First-principles data

r²SCAN predicts that Si substituting for Ti at the Σ3 (112)[1-10] symmetric tilt grain boundary in rock-salt TiN (A = 0.88 nm² per solute) (remark: not checked against measurements) has a minimum segregation energy over all sites, relative to a substitutional site in bulk TiN (negative if bound) of -1.03 eV.